At the MACE-MPA-0 (machine-learned potential) level, the neutral point defect V<sub>N</sub> (next to 3 Al) in yttrium gallium aluminum nitride YGaAl<sub>2</sub>N<sub>4</sub> (space group Pm) (32-atom cell, from the pure elements) shows an energy of formation of 4.41 eV.

According to DFT (PBEsol), the neutral point defect V<sub>Se</sub> (next to 1 Ga and 3 Rh) in a sheet of rhodium gallium selenide RhGaSe<sub>3</sub> (20-atom cell, from the pure elements) has an energy of formation of 2.41 eV.

At the r2SCAN meta-GGA level, the neutral point defect B<sub>N</sub> (next to 1 B) in Al6 B1 Ga1 N8 (space group F-43m) (32-atom cell, from the pure elements) shows an energy of formation of 5.76 eV.

At the DFT (PBEsol) level, the neutral point defect V<sub>Zn</sub> in WFe<sub>4</sub>Zn intermetallic (space group F-43m) (24-atom cell, from the pure elements) shows an energy of formation of 2.39 eV.

At the optPBE-vdW level, the neutral point defect V<sub>Zn</sub> in Ti<sub>2</sub>ZnSn intermetallic (space group P4/mmm) (32-atom cell, from the pure elements) (remark: doubtful: it includes the strain energy of another functional's geometry) shows an energy of formation of 1.59 eV.

According to r2SCAN+rVV10, a neutral Ti vacancy (site 2 of 2) in Ti3InS6 (space group P-3m1) (30-atom cell, from the pure elements) has an energy of formation of 3.62 eV.

At the MACE-MPA-0 (machine-learned potential) level, the neutral point defect V<sub>Sc</sub> in ordered Sc<sub>0.2</sub>Al<sub>0.8</sub>N (space group I-4m2) (50-atom cell, from the pure elements) shows an energy of formation of 7.42 eV.

At the r2SCAN meta-GGA level, the neutral point defect V<sub>Ga</sub> (site 1 of 3) in La<sub>2</sub>IrAu<sub>3</sub>Ga<sub>4</sub> intermetallic (space group P-4m2) (30-atom cell, from the pure elements) shows an energy of formation of 1.40 eV.